At the DFT-r2SCAN level, Bi diffusion along the Σ9 (221)[1-10] symmetric tilt grain boundary in fcc Cu (remark: this method missed its lab check) shows an energy of substitutional Bi relative to the lowest-energy Bi configuration there of 0.49 eV, a ΔE(Bi_Cu–V_Cu) vs. the lowest-energy Bi configuration there of 0.00 eV and a relative stability of the Bi interstitial/interstitialcy (energy above the lowest-energy Bi state there) of 1.14 eV.